First-principles data

We ran ωB97M-V//ωB97X-D3(BJ) on the gas-phase dissociative electron attachment e⁻ + YCl3(CO) → YCl2(CO)⁻ + Cl (remark: not checked against measurements) and found that its thermochemical threshold energy at 0 K is 3.93 eV.